formula & case & method & remark & result \\
\hline
Pca2_1 HfO2 (100) slab in vacuum (6 cation layers) & polar axis along c, 2 HCl adsorbed on each surface per 25 Å² cell & r2SCAN+rVV10 & not checked against measurements & cation-plane spacing d(1–2), numbered from the outermost plane, mean of top and bottom 2.637 Å; cation-plane spacing d(2–3), numbered from the outermost plane, mean of top and bottom 2.620 Å; cation-plane spacing d(3–4), numbered from the outermost plane, mean of top and bottom 2.617 Å \\
a free-standing (101) film of 8 cation layers cut from polar orthorhombic (Pca21) ZrO2 & polar axis c, at +1.5% biaxial strain, bare & r2SCAN+rVV10 & not checked against measurements; it may have no barrier to the lower form; only metastable & d_1,2 (cation layers numbered from the P+ surface) 1.312 Å; d_2,3 (cation layers numbered from the P+ surface) 2.175 Å; d_3,4 (cation layers numbered from the P+ surface) 1.591 Å; d_4,5 (cation layers numbered from the P+ surface) 1.873 Å; d_5,6 (cation layers numbered from the P+ surface) 1.780 Å; d_6,7 (cation layers numbered from the P+ surface) 2.018 Å \\
Pca2_1 Hf0.5Zr0.5O2 (101) slab in vacuum (8 cation layers) & polar axis c, Hf and Zr in alternate planes, at -3% biaxial strain, bare, faces named by its polarization as cut & r2SCAN+rVV10 & not checked against measurements; the film left that phase as it relaxed, and what it became depends on the search & d_1,2 (cation layers numbered from the P+ surface) 1.729 Å; d_2,3 (cation layers numbered from the P+ surface) 2.014 Å; d_3,4 (cation layers numbered from the P+ surface) 2.018 Å; d_4,5 (cation layers numbered from the P+ surface) 1.964 Å; d_5,6 (cation layers numbered from the P+ surface) 2.036 Å; d_6,7 (cation layers numbered from the P+ surface) 2.004 Å \\